HSE06 fit to orders run on BiMnO3 (C2/c), transition: Curie finished: T_C^MFA (HSE06 total-energy mapping) = 521 K, Curie-Weiss temperature from HSE06 energy mapping = 474 K, HSE06 spin-wave bandwidth from exchange constants fitted to magnetic orderings = 155 meV, HSE06 spin wave stiffness coefficient from exchange constants fitted to spin configurations = 118 meV Å² [observed: BiMnO3 (phase not stated): Curie-Weiss temperature 126 K]
HSE06 fit to orders run on MgNiFeRuO6 (R3), transition: Curie finished: T_C^MFA (HSE06 total-energy mapping) = 487 K, Curie-Weiss temperature from HSE06 energy mapping = -232 K, HSE06 spin-wave bandwidth from exchange constants fitted to magnetic orderings = 158 meV, HSE06 spin wave stiffness coefficient from exchange constants fitted to spin configurations = 186 meV Å²
HSE06 fit to orders run on GdIBr (R3m), transition: Curie finished: T_C^MFA (HSE06 total-energy mapping) = 773 K, Curie-Weiss temperature from HSE06 energy mapping = 773 K, HSE06 spin-wave bandwidth from exchange constants fitted to magnetic orderings = 79 meV, HSE06 spin wave stiffness coefficient from exchange constants fitted to spin configurations = 41 meV Å²
HSE06 fit to orders run on Sr8ScAl3Ru4O24 (Pm-3m), transition: Curie finished: T_C^MFA (HSE06 total-energy mapping) = 111 K, Curie-Weiss temperature from HSE06 energy mapping = -307 K
HSE06 fit to orders run on Fe2TiO4 (C2/m), transition: Curie finished: T_C^MFA (HSE06 total-energy mapping) = 87 K, Curie-Weiss temperature from HSE06 energy mapping = 70 K, HSE06 spin-wave bandwidth from exchange constants fitted to magnetic orderings = 24 meV, HSE06 spin wave stiffness coefficient from exchange constants fitted to spin configurations = 12 meV Å²
HSE06 fit to orders run on FeVO3 (R-3), transition: Curie finished: T_C^MFA (HSE06 total-energy mapping) = 631 K, Curie-Weiss temperature from HSE06 energy mapping = -403 K, HSE06 spin-wave bandwidth from exchange constants fitted to magnetic orderings = 159 meV, HSE06 spin wave stiffness coefficient from exchange constants fitted to spin configurations = 352 meV Å²
HSE06 fit to orders run on Li2NiFe2O5 (P-1), transition: Curie finished: T_C^MFA (HSE06 total-energy mapping) = 321 K, Curie-Weiss temperature from HSE06 energy mapping = 47 K, HSE06 spin-wave bandwidth from exchange constants fitted to magnetic orderings = 113 meV, HSE06 spin wave stiffness coefficient from exchange constants fitted to spin configurations = 64 meV Å²
HSE06 fit to orders run on Cr2Se2S (Pbcn), transition: Curie finished: T_C^MFA (HSE06 total-energy mapping) = 446 K, Curie-Weiss temperature from HSE06 energy mapping = 446 K, HSE06 spin-wave bandwidth from exchange constants fitted to magnetic orderings = 109 meV, HSE06 spin wave stiffness coefficient from exchange constants fitted to spin configurations = 218 meV Å²